Q: What does r²SCAN give for RuRhPd<sub>2</sub> in R3m?
A: The permittivity at 633 nm (ε1) is -19 and the permittivity at 633 nm (ε2) is 34.

Q: What does r²SCAN give for CaCo<sub>2</sub>SiB in I4mm?
A: The permittivity at 633 nm (ε1) is 0.99 and the permittivity at 633 nm (ε2) is 13.

Task: estimate the r²SCAN result for Cr<sub>3</sub>AlB<sub>4</sub> in Pmmm.
Answer: permittivity at 633 nm (ε1) 4.9 and permittivity at 633 nm (ε2) 19

Q: What does r²SCAN give for Zr<sub>2</sub>Al<sub>3</sub> in P4/m?
A: The permittivity at 633 nm (ε1) is 0.73 and the permittivity at 633 nm (ε2) is 20.

Task: estimate the r²SCAN result for YNiAl in Pbcm.
Answer: permittivity at 633 nm (ε1) -3.2 and permittivity at 633 nm (ε2) 17

Task: estimate the r2SCAN+rVV10 result for CaPd<sub>2</sub>Bi<sub>3</sub> in Pmc2<sub>1</sub>.
Answer: permittivity at 633 nm (ε1) -6.9 and permittivity at 633 nm (ε2) 22

Task: estimate the r²SCAN result for Sr<sub>3</sub>InAlSi<sub>2</sub> in Imm2.
Answer: permittivity at 633 nm (ε1) 11 and permittivity at 633 nm (ε2) 12

Task: estimate the r²SCAN result for Y<sub>6</sub>Zn<sub>5</sub>Sn in Cmmm.
Answer: permittivity at 633 nm (ε1) 2.4 and permittivity at 633 nm (ε2) 23